Task: estimate the PBE+D3(BJ) result for Mo2S3Se in P3m1.
Answer: average electron effective mass 0.57 m0

Task: estimate the GGA-PBE result for cubic CsSnBr3 in Pm-3m.
Answer: average electron effective mass 0.13 m0

Q: What does r²SCAN give for CsKAl2F8 (cesium potassium aluminum fluoride) in P-4m2 (2/2 superlattice)?
A: The average electron effective mass is 0.56 m0.

Task: estimate the GGA-PBEsol result for CsAgO (cesium silver oxide) in Cmcm (remark: doubtful).
Answer: average electron effective mass 1.05 m0

Task: estimate the LDA result for In2GaAlAs4 (indium gallium aluminum arsenide) in Pmm2 (remark: doubtful: the gap is so narrow that the bands may be inverted).
Answer: average electron effective mass 0.03 m0

Q: What does GGA-PBEsol give for ordered AlSb0.25As0.75 in P3m1?
A: The average electron effective mass is 0.14 m0.

Task: estimate the GGA-PBE result for Pb2Sn2S2TeSe in Pm (2/2 superlattice) (remark: doubtful).
Answer: average electron effective mass 0.43 m0

Q: What does GGA-PBEsol give for marcasite-type OsP2 in Pnnm?
A: The average electron effective mass is 0.75 m0.

Q: What does GFN1-xTB (tight binding) give for WMoSe2S2 in P-6m2 (4/4 superlattice) (remark: doubtful)?
A: The average electron effective mass is 0.96 m0.

Q: What does WC give for GaBP2 in P3m1 (remark: doubtful: the gap is so narrow that the bands may be inverted)?
A: The average electron effective mass is 0.32 m0.

Q: What does GGA-PBE give for CsCl-type RbBr?
A: The average electron effective mass is 0.33 m0.

Q: What does WC give for ScInGaAlO6 in R3 (2 + 2 superlattice)?
A: The average electron effective mass is 0.34 m0.

Q: What does TPSS give for Cs2IBr in P4/mmm (1 + 1 superlattice)?
A: The average electron effective mass is 0.32 m0.

Q: What does r2SCAN+D3(BJ) give for In3GaTeSeS2 in P3m1 (1/1 superlattice)?
A: The average electron effective mass is 0.16 m0.

Q: What does GGA-PBE give for CdZnS2 in P-4m2?
A: The average electron effective mass is 0.14 m0.

Task: estimate the LDA result for MoWS3Se in P3m1 (1/1 superlattice) (remark: doubtful).
Answer: average electron effective mass 0.54 m0

Task: estimate the GGA-PBEsol result for YScIn2Al2N6 in P3m1 (1 + 1 superlattice).
Answer: average electron effective mass 0.51 m0

Task: estimate the r²SCAN result for Zr2SnSiO8 in I-4m2.
Answer: average electron effective mass 0.76 m0

Q: What does GGA-PBE give for ScGaAlBP4 in Pm (1/1 superlattice)?
A: The average electron effective mass is 0.46 m0.

Task: estimate the rev-vdW-DF2 result for Sn2Ge2SSe3 in Pm (2/2 superlattice).
Answer: average electron effective mass 0.41 m0

Q: What does LDA give for CsCl-type CsI in Pm-3m?
A: The average electron effective mass is 0.26 m0.
Experimentally, CsI (Pm-3m) has an electron mass of 0.42 m_e (CsCl type, band mass, not polaron mass).

Task: estimate the rev-vdW-DF2 result for WMoSe2Te2 in P3m1.
Answer: average electron effective mass 0.50 m0

Task: estimate the GGA-PBE result for Li2SrTaNbO7 in P4/mmm (2/2 superlattice).
Answer: average electron effective mass 0.43 m0

Q: What does GGA-PBEsol give for ZnInPS in R3m?
A: The average electron effective mass is 0.11 m0.

Q: What does LDA give for In2Al2SbAsP2 in Pmm2 (1/1 superlattice)?
A: The average electron effective mass is 0.10 m0.

Task: estimate the GGA-PBEsol result for ordered Zr0.5Ti0.5O2 in P21212.
Answer: average electron effective mass 3.26 m0

Q: What does GGA-PBE give for Mg3O2S in P-3m1?
A: The average electron effective mass is 0.29 m0.

Q: What does RPBE give for ferroelectric LiTaO3 in R3c?
A: The average electron effective mass is 1.01 m0.

Task: estimate the r²SCAN result for ScAlO3 (scandium aluminum oxide) in Pm-3m.
Answer: average electron effective mass 0.64 m0

Task: estimate the vdW-DF result for CdMgZn2Se2S2 in Cmm2 (1/1 superlattice).
Answer: average electron effective mass 0.15 m0

Task: estimate the r²SCAN result for cubic perovskite BaTiO3.
Answer: average electron effective mass 0.64 m0
Experiment gives BaTiO3 (phase not stated) an electron mass of 10 m_e (smallest effective mass, slightly oxygen-deficient).

Task: estimate the AM05 result for ScY2GaN4 in R-3m.
Answer: average electron effective mass 0.30 m0